DFT results

crystal	space group	case	functional	remark	result
InGaZnO4	P2/m	Rh atom occupying a Ga lattice site (RhGa), Ga and Zn ordered in rows, charge +2, atom: O with 1 Rh at 1.82 Å and 2 Zn at 2.07 to 2.08 Å, 1.8 Å from the defect	r2SCAN meta-GGA	-	net Bader charge on O in the ground state -0.95 e
non-crystalline SiO2 with 4.1 surface OH groups per square nanometer	-	methanesulfonic acid adsorbed, 1.45 nm² surface unit cell	transition-state theory on rev-vdW-DF2//r2SCAN+rVV10	not checked against measurements; one patch of a glass that a learned potential made; the slab has a lower form	E_a(molecular desorption, 250 °C) in the Arrhenius rate law 1.08 eV; log10 k_des (k_des in s⁻¹) for desorption of the intact molecule at 150 °C 5.4; log10 k_des (k_des in s⁻¹) for desorption of the intact molecule at 250 °C 7.8; log10 k_des (k_des in s⁻¹) for desorption of the intact molecule at 350 °C 9.5; log10 k_des (k_des in s⁻¹) for desorption of the intact molecule at 450 °C 10.7